* cubic Cd4RhSc (F-43m, no. 216): RPA@r²SCAN energy of formation -0.12 eV/atom
* tetragonal ordered Ni2Ge0.5Si0.5 (P4mm, no. 99): DFT-HSE06 energy of formation -0.41 eV/atom
* tetragonal BiY2O2 (I4/mmm, no. 139): DFT-r2SCAN energy of formation -2.96 eV/atom
* CdAlB4 (Immm): SevenNet-l3i5 (machine-learned potential) energy of formation 0.35 eV/atom
* triclinic BiCuAg2O4 (P1, no. 1): DFT-PBEsol energy of formation -0.40 eV/atom
* Cu2CdGeS3Se (Cm): DFT-HSE06 energy of formation -0.52 eV/atom
* NaLa2C3O9F (P-6m2): DFT (LDA) energy of formation -2.67 eV/atom
* monoclinic HSbS2 (C2/m, no. 12): MACE-MPA-0+D3(BJ) (machine-learned potential) energy of formation -0.30 eV/atom
* tetragonal Ni2Ag2AsP (P4mm, no. 99): MS-PBEl (remark: doubtful: it includes the strain energy of another functional's geometry) energy of formation -0.07 eV/atom
* triclinic HgAgCuGeS3Te (P1, no. 1): DFT-HSE06 energy of formation -0.29 eV/atom
* MgYAu2 (Fm-3m): DFT (LDA) energy of formation -0.81 eV/atom
* monoclinic InAuSe4 (C2/m, no. 12): DFT-r2SCAN energy of formation -0.23 eV/atom
* hexagonal ZrHfCTe (P6_3mc, no. 186): OFR2 energy of formation -1.03 eV/atom
* orthorhombic NbHfC2 (Pmmn, no. 59): DFT-PBEsol energy of formation -0.83 eV/atom
* BaMgGeSe4 (P4/nbm): r²SCAN+SOC (remark: doubtful: it includes the strain energy of another functional's geometry) energy of formation -1.30 eV/atom
* orthorhombic AlInB2Sb2P2 (Pmm2, no. 25): DFT-PBEsol energy of formation 0.14 eV/atom
* Ca2MgTe2S (Immm): optB88-vdW energy of formation -1.66 eV/atom
* cubic Rh4SrMg (F-43m, no. 216): r²SCAN+rVV10 energy of formation -0.19 eV/atom
* cubic ZnPtAuHf (F-43m, no. 216): r²SCAN+SOC energy of formation -0.67 eV/atom
* Ti3O (R-3c): DFT-PBEsol energy of formation -1.50 eV/atom
* hexagonal SnMgS2 (P6_3mc, no. 186): MS2 (remark: doubtful: it includes the strain energy of another functional's geometry) energy of formation -0.88 eV/atom
* monoclinic HfSrP2O8 (C2/m, no. 12): DFT-r2SCAN energy of formation -3.08 eV/atom
* rhombohedral RhRbNa2Cl6 (R3, no. 146): PET-OMat-S+D3(BJ) (machine-learned potential) energy of formation -1.60 eV/atom
* tetragonal InLaCa2N (P4/mmm, no. 123): PET-MAD-S 1.6 (machine-learned potential) energy of formation -0.97 eV/atom